Computed values

Calculations on Bi3InN4 (space group I4/mmm) with PET-OMAD-S (machine-learned potential) yield a formation energy of 0.59 eV per atom.
With SevenNet-0 (machine-learned potential), we obtain for ordered Ba0.5Ca0.5ZrO3 (space group Amm2) a lowest optical phonon at the zone centre (negative if imaginary) of -90.75 cm⁻¹.